DFT results

Q: What does r²SCAN + SOC give for n-type carriers in rhombohedral NaSn₂(PO₄)₃ (space group R3̄)?
A: The Seebeck coefficient at 600 K and a carrier concentration of 1e+18 cm⁻³ is -497 uV/K, the Seebeck coefficient at 600 K and a carrier concentration of 1e+19 cm⁻³ is -302 uV/K and the Seebeck coefficient at 600 K and a carrier concentration of 1e+20 cm⁻³ is -126 uV/K.

Q: What does r²SCAN+U and HSE06 give for monoclinic TiF₃ (space group C2/c)?
A: The largest ω_LO among the polar modes is 703 cm⁻¹.

Task: estimate the r²SCAN+U result for monoclinic CoNbO₄ (space group C2/m).
Answer: 1D u_rms(Co) at 298 K 0.053 Å, 1D u_rms(Nb) at 298 K 0.053 Å and 1D u_rms(O) at 298 K 0.074 Å

Task: estimate the HSE06 + SOC result for monoclinic Hg₂CdS₃ (space group Cc).
Answer: undoped electrical conductivity over relaxation time at 600 K 0.00061 ×10¹⁸ per Ω m s and undoped electrical conductivity over relaxation time at 900 K 0.023 ×10¹⁸ per Ω m s